Calculated properties

compound; symmetry; case; method; remark; result
NaPb2O6I; P2_1/c; -; DD-RSH-CAM; -; "calculated maximum gap around the Fermi energy 5.391 eV; calculated ε(lowest unoccupied) − ε(highest occupied) 5.391 eV"
Pt4In; C2/c; -; r2SCAN; -; D(E) averaged from about 0.4 eV below to about 0.4 eV above EF 0.585 states/eV per atom
Mg5Pt6Al; Immm; Ni substituting for Pt (13-fold site), 1 in 12; rMS-RPBEl; -; D(E) averaged from about 0.4 eV below to about 0.4 eV above EF 0.238 states/eV per atom
Hf2FeSi2; C2/m; neutral Hf vacancy (10-fold site), 30-atom cell; r2SCAN; -; "average outward breathing displacement of the defect's nearest neighbours -0.033 angstrom; largest displacement of a host atom 0.135 angstrom"
In2GeS(110) surface; I-42d; 8.5 Å film; WC; -; calculated minimum direct band gap 0.875 eV
Ti2V2C3N; R-3m; -; HSE06; doubtful: it includes the strain energy of another functional's geometry; formation energy from the elements -1.02 eV atom⁻¹
ordered In0.8Al0.2N; Cm; neutral N vacancy (site 5 of 5), 30-atom cell; TM; -; "calculated maximum gap around the Fermi energy 1.323 eV; calculated ε(lowest unoccupied) − ε(highest occupied) 0.000 eV"
ordered Hf1.5Zr0.5N; P-3m1; W on the Zr site, 1 in 6; PBEsol; -; substitution energy 1.54 eV
CaMgZn2Al2; P-3m1; neutral Zn vacancy, 36-atom cell, from the pure elements; PET-OMAD-S (machine-learned potential); -; E_f 1.11 eV
ZrV4Mo; F-43m; neutral Zr vacancy, 24-atom cell; HSE06; -; D(E) averaged from about 0.4 eV below to about 0.4 eV above EF 0.921 states/eV per atom
Ru2NiCu5(11-20) surface; P3m1; 6.4 Å film; vdW-DF2; -; D(E) averaged from about 0.2 eV below to about 0.2 eV above EF 0.868 states/eV per atom
BaS3(100) surface; Aea2; 10.3 Å film; HISS+SOC; -; conduction band minimum below the vacuum level 2.60 eV
Pd2Te3(10-10) surface; P-3m1; 14.2 Å film; HISS; -; calculated VBM–CBM gap 0.00 eV
CaF2-type PtAl2; -; Mg on the Pt site, 1 in 8; HSE06; -; D(E) averaged from about 0.4 eV below to about 0.4 eV above EF 0.339 states/eV per atom
Al2In2AsSb3; C2; -; r2SCAN+D3(BJ); doubtful: it includes the strain energy of another functional's geometry; formation energy from the elements -0.28 eV atom⁻¹
Sc8ZrN6; R-3; O substituting for N, 5.56% O; HSE06; doubtful: the average over energy may be far from the value at the Fermi level itself, and can even change the other way; D(E) averaged from about 0.4 eV below to about 0.4 eV above EF 0.286 states/eV per atom